crystal, system, method, remark, minimum bond distance r_min(Ta–Ta) [Å], longest Ta-Ta bond distance [Å], Ta–C(ads) bond length [Å]
bare (110)-oriented tantalum surface, "surface Ta atom (bonded to 10 Ta, and to C of the adsorbate; level with the adsorbate-free surface's top heavy atom) beside the adsorbed product of the step Et* → CH2=CH2* + H* (earlier: Et is adsorbed alone), adsorbate coverage of 0.81 per nm²", r²SCAN+rVV10, the product may have lower forms, 2.79, 3.33, 2.43